crystal, space group, system, theory, remark, result, experimental value
WReS4, Cm, "sheet, 2 layers", PBE+D3(BJ), -, density of states within about 0.2 eV of the Fermi level 0.447 states/eV per atom, -
orthorhombic SnS, Pnma, "(010) face, thickness t = 6.0 Å", DFT (PBE), -, ionization potential 4.85 eV, "SnS (Pnma): ionisation energy = 4.71 eV (single crystal, 300 K, XPS)"
LiH2N, C2, "neutral H vacancy (site 1 of 2), 32-atom cell", DFT-LDA, -, net spin moment of the cell 1 μB; largest spin moment on one atom 0.284 μB, -
SnGeSeTe, R3m, "(11-20) surface, 8.4 Å film", DFT (PBEsol), -, mean distance to the nearest neighbour 2.679 Å; distance between the film's outermost nuclei 6.448 Å; shortest distance between two atoms 2.581 Å, -
alpha-Bi2Pd, C2/m, "(010) surface, 4.3 Å film", DFT (PBE), -, surface energy 0.57 J/m², -
CuPt-ordered InGaSb2, R3m, "(11-20) face, thickness t = 4.4 Å", DFT (PBE), -, ionization potential 4.77 eV, -
orthorhombic VWSi4, Cmmm, "(100) face, thickness t = 11.2 Å", DFT-LDA, doubtful: it includes the strain energy of another functional's geometry, surface energy 2.51 J/m², -
GeSiO4, P21, "(001) surface, 7.1 Å film", optB88-vdW, doubtful: it includes the strain energy of another functional's geometry, surface energy 1.57 J/m², -
δ′-NbN, P63/mmc, "(10-10) surface, 5.2 Å film", DFT (PBE), -, surface energy 2.11 J/m², -
CoNiSi, F-43m, "(110) surface, 9.5 Å film", DFT (PBEsol), -, density of states within about 0.2 eV of the Fermi level 1.579 states/eV per atom; spin polarisation near the Fermi level -62.97 %; largest spin moment on one atom 1.575 μB, -
tetragonal Sc3InAlN5, I4mm, "(110) face, thickness t = 4.4 Å", DFT-LDA, -, surface energy 1.26 J/m², -
hexagonal Ti2AlN, P63/mmc, -, DFT (PBE), -, lattice constant a 2.995 Å; lattice constant c 13.64 Å, a = 2.994 Å (hexagonal H phase)
quartz-type GeO2, -, "(0001) face, thickness t = 13.3 Å", HSE06 hybrid DFT, -, ionization potential 9.67 eV, -
tetragonal PtPdSi, I-4m2, "neutral Pd-on-Pt antisite, supercell size: 24 atoms, reference: pure elements", TPSS, doubtful: it includes the strain energy of another functional's geometry, defect formation energy 0.19 eV, -
cubic W4GaS8, F-43m, -, PET-OMat-S (machine-learned potential), -, lowest optical phonon at the zone centre (negative if imaginary) 97.16 cm⁻¹, -
anatase-type ZrO2, I41/amd, "(100) surface, 8.1 Å film", HSE06@PBE, -, computed band gap 5.74 eV, bulk ZrO2 (phase not stated): band gap = 5.8 eV
Ge3Si3N8, P-6, "C substituting for N (next to 3 Ge), 1 in 16", vdW-DF-cx, doubtful, net spin moment of the cell 1 μB, -
trigonal GeBi2Sb2Te7, P3m1, "neutral Sb monovacancy (site 1 of 2), supercell size: 36 atoms, reference: pure elements", r²SCAN+rVV10, doubtful: it includes the strain energy of another functional's geometry, defect formation energy 2.36 eV, -
Zr, -, "(10-10)-oriented slab, thickness: approx. 11 Å", DFT (PBEsol), -, lattice constant a 3.178 Å; lattice constant b 5.116 Å; mean distance to the nearest neighbour 3.108 Å; height between the outermost atoms 8.973 Å, -
trigonal TaW3S4Se4, P3m1, -, GFN1-xTB (tight binding), -, density of states within about 0.4 eV of the Fermi level 0.299 states/eV per atom, -
monoclinic HfTaS2Se2, P2/m, "isolated sheet, 1L", PBE+D3(BJ), -, mean distance to the nearest neighbour 2.532 Å; height between the outermost atoms 3.336 Å; lattice constant a 3.517 Å; lattice constant b 6.115 Å, -
GeTe3S, Cm, "sheet, 1 layer", DFT-LDA, -, density of states within about 0.2 eV of the Fermi level 0.307 states/eV per atom, -
rock-salt TlBr, Fm-3m, "(001) surface, 10.2 Å film", PBE0@PBE, -, electron affinity 2.36 eV, -
WN, P63mc, "(10-10) surface, 7.6 Å film", DFT (PBE), -, work function 4.34 eV, WN (phase not stated): work function = 5 eV